Calculated properties

Q: What does r2SCAN meta-GGA give for CdPt2Ca2 in #71?
A: The width of the spectral range with hyperbolic behavior is 0.00 eV, the chroma √(a*² + b*²) is 4, the CIELAB lightness is 73, the colour coordinate a* is -3, the CIE b* is 3 and the plasma energy (minimum over polarisation directions) is 4.22 eV.

Task: estimate the r2SCAN meta-GGA result for Ir4GeP in #123.
Answer: width of the spectral range with hyperbolic behavior 0.00 eV, chroma √(a*² + b*²) 14, CIELAB lightness 71, colour coordinate a* 13, CIE b* -3 and plasma energy (minimum over polarisation directions) 7.79 eV

Q: What does r2SCAN meta-GGA give for Rh2HfCa in #225?
A: The width of the spectral range with hyperbolic behavior is 0.00 eV, the chroma √(a*² + b*²) is 18, the CIELAB lightness is 75, the colour coordinate a* is 1, the CIE b* is 18 and the plasma energy (minimum over polarisation directions) is 4.89 eV.

Q: What does r2SCAN meta-GGA give for SnGaSr in #156?
A: The width of the spectral range with hyperbolic behavior is 0.11 eV, the chroma √(a*² + b*²) is 8, the CIELAB lightness is 73, the colour coordinate a* is 7, the CIE b* is 5 and the plasma energy (minimum over polarisation directions) is 3.56 eV.